Calculated properties

r²SCAN + spin-orbit coupling run on AsOCl (space group P21/c) finished: r²SCAN energy gap with spin-orbit interaction = 2.80 eV
r²SCAN + spin-orbit coupling run on La2SeF4 (space group R-3m) finished: r²SCAN energy gap with spin-orbit interaction = 3.27 eV